First-principles data

At the rev-vdW-DF2//r²SCAN+rVV10 level, the reaction [C6H6N]* + Ru(EtCp)2 → EtCp* + [C6H6N]Ru(EtCp) (Ru(EtCp)2 = bis(ethylcyclopentadienyl)ruthenium) at a full inhibitor layer of aniline (bound by aniline + OH* → C6H6N* + H2O; 3.3 per nm²), less one molecule per cell, on hydroxylated hexagonal La2O3(0001) slab with a surface OH concentration of 10.0 nm⁻² (lateral cell area: 1.20 nm²) (remark: not checked against measurements; from a constrained structure, not a true saddle; the constraint may raise the top; the slab has a lower form; the surface has many forms, and lower ones may exist; the true top may be higher) shows a saddle-point energy relative to the isolated reactants of 3.51 eV and an activation energy from the adsorbed state of 4.31 eV.
At the transition-state theory on optB88-vdW//r²SCAN+rVV10 level, the reaction HfCl4 → HfCl3* + Cl* (opening one of the surface's Si-O bonds) on dried amorphous SiO2, with strained, exposed Si and 1.4 free OH per nm² (1.45 nm² cell, gas at 10 Pa) (remark: r2SCAN+rVV10 missed its lab check on sticking probabilities; a higher saddle may lie on the way; one patch of a glass that a learned potential made; the slab has a lower form) shows a log10(r_net / s⁻¹) per site at 150 °C, competing reactions neglected of 4.2, a log10(r_net / s⁻¹) per site at 250 °C, competing reactions neglected of 4.1, a log10(r_net / s⁻¹) per site at 350 °C, competing reactions neglected of 4.1 and a log10(r_net / s⁻¹) per site at 450 °C, competing reactions neglected of 4.0.